Compound	Case	Functional	Remark	Result
reduced-density amorphous InGaZnO₄ (ρ = 5.24 g cm⁻³)	Ga atom (bonded to 4 O; 3.29 Å from the defect) at an O vacancy (charge 0; the missing O was bonded to 2 Ga and 1 Zn; nearest metals Ga at 1.4 Å, Ga at 1.6 Å, Zn at 2.2 Å, Ga at 3.3 Å and In at 3.3 Å)	LAK on r2SCAN geometries	such values missed their lab check; a learned potential made the glass	C_Q (e²qQ/h) of ⁷¹Ga -7.9 MHz
gas-phase silyl group transfer between AlCl₃ and SiH₄ producing Al(SiH₃)Cl₂ and HCl	-	r2SCAN-D4//ωB97X-D3(BJ)	not checked against measurements	enthalpy of reaction at 298 K 141.7 kJ mol⁻¹
organosilicate glass (SiCOH) in porous form (methyl:Si = 2:3, cell formula Si₂₇C₁₈O₄₅H₅₄)	reaction Si-O + H2 → Si-H + H-O of one molecule with one Si-O bond, attack at the Si of one SiO3C1 unit, 1.62 Å bond picked for low saddle-point energy, leaving O shared by 2 Si with a bridging angle of 136°	rev-vdW-DF2 on r2SCAN+rVV10 geometries	the same calculation in r2SCAN+rVV10 missed its lab check on reaction energies; the glass is a bond-switching model	energy of reaction from the separated gas molecule and glass, negative when energetically favored 1.20 eV
amorphous Ga-Zn-O with Ga:Zn = 1:2	Zn atom (bonded to 4 O at 1.93 to 2.19 Å), quenched, defect-free, sample ID 2	HSE06 on r2SCAN geometries	such values missed their lab check; a learned potential made the glass	zinc-67 quadrupolar coupling C_Q 20.7 MHz
fully passivated Si(100)-2×1 with one NH₂ on each dimer atom along one side of the row and one H on each along the other	band of the antisymmetric Hf-Cl stretch of Cl bonded to Hf (mixed with the motion of the slab's own bonds; one mode per cell) at the reacting site after the step N-H* + HfCl4 → N-HfCl3* + HCl, cell area 1.2 nm²	rev-vdW-DF2	not checked against measurements; the product may have lower forms; less sure, as it couples to atoms that were held	IR intensity per cell with the field normal to the surface 1.6 km/mol
bare Ru(0001) surface	ordered monolayer of the alkyne C14H26 (R-C≡CH → RCC* + ½ H2, R = dodecyl)	optB88-vdW on rev-vdW-DF2 geometries	not checked against measurements; a small difference, which magnifies errors	energy change per molecule added on taking the packing density from 3.97 to 4.54 per nm² (negative if energy is released) -2.8 eV; energy change per molecule added on taking the packing density from 4.54 to 5.29 per nm² (negative if energy is released) -3.1 eV
gas-phase reaction Co(allyl)(CO)3 → Co(allyl)(CO)2 + CO	-	a collision-limit estimate on ωB97M-V//PBE0-D3(BJ)	not checked against measurements	log₁₀ of the upper-bound high-pressure-limit rate coefficient in s⁻¹ at 200 °C 8.7; log₁₀ of the upper-bound high-pressure-limit rate coefficient in s⁻¹ at 300 °C 10.3; log₁₀ of the upper-bound high-pressure-limit rate coefficient in s⁻¹ at 400 °C 11.4
non-crystalline In–Ga–Zn oxide with [In]:[Ga]:[Zn] = 3:1:2	In atom (bonded to 5 O; 3.52 Å from the defect) at interstitial H (charge +1; as a hydroxyl; nearest metals In at 2.6 Å, In at 2.6 Å, In at 2.7 Å, Ga at 2.8 Å and Ga at 2.9 Å)	HSE06 on r2SCAN geometries	such values missed their lab check, which had only other elements; a learned potential made the glass	¹¹⁵In C_Q 355 MHz